formula	symmetry	case	theory	remark	result
NbZrW2C4	Imma	Imma order with 62% unlike pairs	r²SCAN	-	electronic density of states near the Fermi level (within about 0.4 eV) 0.376 states/eV per atom; energy difference ΔE with respect to the P2/m ordered configuration 57.33 meV/atom
HfZrB	No. 11	ordered, space group P21/m, 54% unlike pairs	optB88-vdW	-	electronic density of states near the Fermi level (within about 0.4 eV) 0.644 states/eV per atom
CrTa4VB6	No. 10	-	optB86b-vdW	-	electronic density of states near the Fermi level (within about 0.4 eV) 0.309 states/eV per atom
Fe3Pt2Pd	No. 123	parallel (FM) spin order	HSE	-	electronic density of states near the Fermi level (within about 0.4 eV) 0.422 states/eV per atom; degree of spin polarisation around E_F -49.32 %; maximum atom-resolved spin moment 3.441 Bohr magnetons
WMnFeGa	No. 93	pressure: 10 GPa	LDA	-	electronic density of states near the Fermi level (within about 0.4 eV) 0.604 states/eV per atom
TiTa3SSe7	Pm	-	OFR2	-	electronic density of states near the Fermi level (within about 0.4 eV) 0.622 states/eV per atom
SmAuGe	No. 36	-	GGA-PBEsol	-	electronic density of states near the Fermi level (within about 0.4 eV) 2.578 states/eV per atom; maximum atom-resolved spin moment 5.530 Bohr magnetons
Ti2SiMoC4	P3m1	-3% biaxial strain in the (0001) plane	r²SCAN	-	electronic density of states near the Fermi level (within about 0.4 eV) 0.339 states/eV per atom; E_strained − E_unstrained 24.68 meV/atom; average in-plane stress (tensile positive) -11.07 GPa
MnSi6	No. 63	-	GGA-PBEsol	-	electronic density of states near the Fermi level (within about 0.4 eV) 0.399 states/eV per atom
MnFePdNi9	No. 99	-	WC	-	electronic density of states near the Fermi level (within about 0.4 eV) 1.138 states/eV per atom; degree of spin polarisation around E_F -34.95 %; maximum atom-resolved spin moment 3.231 Bohr magnetons
Pt4NiAg	No. 123	(110)-layered antiferromagnetic order	optB86b-vdW+SOC	doubtful: differences from other cells or methods may come from unequal k-meshes, smearings or other settings	electronic density of states near the Fermi level (within about 0.4 eV) 1.233 states/eV per atom
MgScCuZn	No. 129	-	SCAN+rVV10	-	electronic density of states near the Fermi level (within about 0.4 eV) 0.425 states/eV per atom
Pb5Si8C	No. 160	constrained to the Sn5Si8C lattice	r²SCAN	-	electronic density of states near the Fermi level (within about 0.4 eV) 0.262 states/eV per atom
Mo2WVSe5Te3	No. 6	pressure: 1.5 GPa	r²SCAN+D3(BJ)	doubtful: the average over energy may be far from the value at the Fermi level itself, and can even change the other way	electronic density of states near the Fermi level (within about 0.4 eV) 0.380 states/eV per atom
Sb2As2Te3	No. 6	-	rev-vdW-DF2	-	electronic density of states near the Fermi level (within about 0.4 eV) 0.187 states/eV per atom
VCrNi12In2	No. 139	-	r²SCAN	-	electronic density of states near the Fermi level (within about 0.4 eV) 0.886 states/eV per atom; degree of spin polarisation around E_F 30.05 %; maximum atom-resolved spin moment 2.484 Bohr magnetons